When CuGaTeS in I212121 is calculated with HSE, the calculated least direct gap is 1.36 eV.